diamond cubic Si in Fd-3m, Cr–Au complex (Cr_i–Au_Si), charge -1, spin 2, about Cs symmetry, nucleus: Si with 4 Si at 2.31 to 2.36 Å, 4.8 Å from the atom with the most spin, mean of 2 alike by r2SCAN on HSE06 geometries (remark: sensitive to the k-mesh; the isotropic part lacks core polarization) -> ²⁹Si isotropic hyperfine coupling constant -10.1 MHz, axial spin-dipolar term b of the ²⁹Si A-tensor (A∥ = a_iso + 2b) -0.24 MHz